DFT results

Calculations on adsorbed COS on a bare α-Al2O3 (0001) surface (intact molecule, surface coverage 0.73 nm^-2) with r2SCAN+rVV10 yield a shortest bond length between an S atom of the adsorbate and an Al atom of the surface of 2.29 Å, a shortest bond length between an O atom of the adsorbate and an Al atom of the surface of 1.95 Å, a shortest bond length between an C atom of the adsorbate and an O atom of the surface of 1.37 Å, a largest S-C bond length change, adsorbed minus free molecule of 0.164 Å and a largest C-O bond length change, adsorbed minus free molecule of 0.082 Å.